Calculations on Hf₃TiN [Pm3̄m] with r2SCAN yield a shortest Hf–N bond length of 2.22 Å and a shortest Hf–Ti bond length of 3.14 Å.
Calculations on Y₃Co₂Cu [P4/mmm] with r2SCAN yield a shortest Y–Co bond length of 2.91 Å and a shortest Y–Cu bond length of 3.01 Å.
With r2SCAN, we obtain for Ca5Al2Sn [I4/mcm] a distance between nearest aluminum atoms of 2.57 Å, a shortest Ca–Al bond length of 3.21 Å and a shortest Ca–Sn bond length of 3.42 Å.
With r2SCAN+rVV10, we obtain for Cs2CuCrS4 [C2/c] a shortest Cr–S bond length of 2.14 Å, a shortest Cu–S bond length of 2.26 Å and a shortest Cs–S bond length of 3.41 Å.
With r2SCAN, we obtain for Sr₂PtCu₃Ge₄ [P4̄m2] a shortest Cu–Ge bond length of 2.49 Å, a shortest Pt–Ge bond length of 2.51 Å and a shortest Sr–Cu bond length of 3.28 Å.
With r2SCAN+rVV10, we obtain for BaSn₂Bi₃ [Pmmn] a shortest Sn–Bi bond length of 3.03 Å and a shortest Ba–Bi bond length of 3.55 Å.
With r2SCAN+rVV10, we obtain for MgH4S2Cl2 [C2/m] a shortest H–S bond length of 1.34 Å and a shortest Mg–Cl bond length of 2.43 Å.
With r2SCAN, we obtain for GeS [P42/mnm] a shortest Ge–S bond length of 2.49 Å.
Calculations on Tl₄PbCl₆ [R3̄c] with r2SCAN+rVV10 yield a shortest Pb–Cl bond length of 2.86 Å and a shortest Tl–Cl bond length of 3.17 Å.
Calculations on DyTmAg₂Se₄ [Cmm2] with r2SCAN yield a shortest Ag–Se bond length of 2.70 Å, a shortest Tm–Se bond length of 2.82 Å and a shortest Dy–Se bond length of 2.85 Å.
With r2SCAN+rVV10, we obtain for C10H12ClF6N4OPPtS [P-1] a shortest C–H bond length of 1.08 Å, a shortest C–N bond length of 1.32 Å, a shortest O–S bond length of 1.47 Å, a shortest P–F bond length of 1.60 Å, a shortest Pt–N bond length of 2.04 Å and a shortest Pt–Cl bond length of 2.30 Å.
Calculations on Ag₂PoBr₈ [C2/m] with r2SCAN+rVV10 yield a distance between nearest bromine atoms of 2.38 Å, a shortest Ag–Br bond length of 2.61 Å and a shortest Po–Br bond length of 2.77 Å.
Calculations on NbMoSe5 [P21/m] with r2SCAN+rVV10 yield a distance between nearest selenium atoms of 2.34 Å, a shortest Mo–Se bond length of 2.48 Å and a shortest Nb–Se bond length of 2.63 Å.
Calculations on ordered V₂W₂.₅Mo₀.₅ [P4/mmm] with r2SCAN yield a shortest V–W bond length of 2.66 Å and a shortest W–Mo bond length of 2.70 Å.
With r2SCAN, we obtain for Sc₆PdGa₅ [Cmmm] a shortest Sc–Ga bond length of 2.85 Å and a shortest Sc–Pd bond length of 2.87 Å.
Calculations on Cs2K(CO3)2 [C2/m] with r2SCAN yield a shortest C–O bond length of 1.28 Å, a shortest K–O bond length of 2.69 Å and a shortest Cs–O bond length of 3.14 Å.